First-principles data

Formula	Symmetry	Functional	DOS within ~0.4 eV of EF [states/eV per atom]	Electron spin polarization in an energy window around EF [%]	max. atomic spin moment ms [μB]
GeCr2VSe6	R3	OFR2	0.376	50.47	3.010